First-principles data

BEEF-vdW on rev-vdW-DF2 geometries predicts that an ordered monolayer of the amine C4H11N (R-NH2 → RNH2*, R = butyl) on bare Ni(111) (5.5 molecules per nm², 2 per cell) (remark: not checked against measurements; uncertain by about 0.2 μB) has an adsorption-induced change in the spin magnetic moment of the ferromagnetic slab of -0.2 μB per molecule.

rev-vdW-DF2 predicts that an ordered monolayer of the carboxylic acid C7H5F9O2 (R-COOH → RCOO* + ½ H2, R = 1H,1H,2H,2H-perfluorohexyl) on Co(0001) (clean surface) (surface density 3.17 molecules per nm², 1 in each cell) (remark: not checked against measurements; uncertain by about 0.2 μB) has an adsorption-induced change in the spin magnetic moment of the ferromagnetic slab of 0.0 μB per molecule.